{"formula": "Ag2Ga2S3Te", "sg": "C2", "case": "+3% biaxial strain in the (001) plane, other dimensions held", "xc": "GGA-PBEsol", "remark": "without LO-TO splitting", "highest Γ-point phonon frequency [1/cm]": 302}
{"formula": "Ga8NP7", "sg": "P-4m2", "xc": "PET-OMat-S (machine-learned potential)", "formation energy per atom [eV atom⁻¹]": -0.4}